DFT results

Al3CuHf2(02-21) surface (R-3m, #166); r²SCAN+rVV10; work function: 4.16 eV
wurtzite-stannite copper zinc germanium sulfide (Pmn2_1, #31), temperature: 300; HSE06; lattice thermal conductivity along c at 300 K by the Boltzmann equation in HSE06: 8.11 W/(m K)
ScBiO4 (P2/c, #13); r2SCAN; lattice thermal conductivity along a at 300 K by the Boltzmann equation in r2SCAN: 11.58 W/(m K); lattice thermal conductivity along b at 300 K by the Boltzmann equation in r2SCAN: 10.09 W/(m K); lattice thermal conductivity along c at 300 K by the Boltzmann equation in r2SCAN: 12.40 W/(m K); free path beyond which half of the heat is carried at 300 K by the Boltzmann equation in r2SCAN: 83.0 nm; mean lattice thermal conductivity with one isotope of each element at 300 K by the Boltzmann equation in r2SCAN: 11.37 W/(m K); share of the heat-carrying phonons' scattering that is by four-phonon collisions at 300 K by the Boltzmann equation in r2SCAN: 2.8 %
NaI3O8 (P-4, #81); HSE06; calculated band gap: 4.65 eV
ordered Hg0.5Zn0.5Se0.5S0.5 (R3m, #160); AMSET without the carriers' screening of phonons (r²SCAN's bands fitted to HSE06's, with spin-orbit coupling); mobility of electrons at 900 K by AMSET: 92 cm²/(V s); peak power factor with electrons at 900 K by AMSET: 4.1 μW/(cm K²); Seebeck coefficient with 10¹⁹ electrons per cm³ at 900 K by AMSET: -177 μV/K; peak figure of merit with electrons at 900 K for an assumed lattice: 0.29; mobility of electrons at 900 K by AMSET along the second-best axis: 92 cm²/(V s); rate at which polar phonons scatter electrons in the pure crystal at 900 K: 136.2 per ps
sulvanite-type copper tantalum sulfide, temperature: 300; Boltzmann equation in PET-MAD, on a structure that the potential relaxed and DFT didn't; mean lattice thermal conductivity at 300 K by the Boltzmann equation in a learned potential: 4.21 W/(m K); lattice thermal conductivity in its best direction at 300 K by the Boltzmann equation in a learned potential: 4.21 W/(m K); lattice thermal conductivity in its worst direction at 300 K by the Boltzmann equation in a learned potential: 4.21 W/(m K); ratio of the best direction's lattice thermal conductivity to the worst's at 300 K by the Boltzmann equation in a learned potential: 1.00; mean lattice thermal conductivity with one isotope of each element at 300 K by the Boltzmann equation in a learned potential: 4.24 W/(m K); mean width of the phonons, as a share of their frequency, at 300 K by the Boltzmann equation in a learned potential: 2.94 %
thortveitite-type indium germanate; strained cells' levels (r²SCAN, without spin-orbit coupling); electrons' deformation potential: 7.1 eV
GaMgAgSe3 (I-42d, #122); an optimally tuned hybrid (PBE-based); tuned share of exact exchange at short range: 32.1 %; spread of the Wannier function that it's tuned on: 2.41 Å²
hexagonal Sb2Te (P-3m1, #164); r²SCAN, intrinsic part, bands filled at 300 K; spin Hall conductivity in r2SCAN: 339 ħ/e S/cm; spin Hall conductivity in r2SCAN with the spin along its own flow: 188 ħ/e S/cm
Al8Fe3(201) surface (C2/c, #15); r²SCAN+rVV10; work function: 4.47 eV
Ga4HgSb4Te (Cm, #8); HSE06; net moment: 0.00 μB/atom
PtLaSi2 (Cmcm, #63); Eliashberg theory (on r²SCAN's linear response, with PBEsol's spin-orbit correction); product of λ and the phonons' mean square energy in r2SCAN, with any correction for spin-orbit coupling: 224 meV²; logarithmic mean energy of the phonons that couple: 19.6 meV